Calculated properties

formula & case & functional & electron band mass [m_e] \\
\hline
germanium monosulfide (GeS) & ultrathin sheet, on the lattice of GeSe & DFT (LDA) & 0.31 \\